{"formula": "ClRe₃Se₄", "sg": "P-1", "case": "ultrathin sheet, 1 layer", "xc": "PBE+D3(BJ)", "average nearest-neighbour interatomic distance [Å]": 2.479, "z_max − z_min of the atomic positions [Å]": 7.964, "cell length a [Å]": 6.572, "cell parameter along the b axis [Å]": 6.599}
{"formula": "CHf₂N(110) surface", "sg": "P4/mmm", "case": "9.1 Å film", "xc": "PBEsol", "average nearest-neighbour interatomic distance [Å]": 2.197, "geometric slab thickness excluding atomic radii [Å]": 6.959, "minimum interatomic distance [Å]": 2.104}
{"formula": "AlInSb₂(11-20) surface", "sg": "R3m", "case": "6.7 Å film", "xc": "LDA", "average nearest-neighbour interatomic distance [Å]": 2.689, "geometric slab thickness excluding atomic radii [Å]": 5.134, "minimum interatomic distance [Å]": 2.641}
{"formula": "alpha-AuSe", "case": "ultrathin sheet, 2 layers", "xc": "PBE+D3(BJ)", "average nearest-neighbour interatomic distance [Å]": 2.477, "z_max − z_min of the atomic positions [Å]": 13.36, "average interlayer spacing [Å]": 8.235}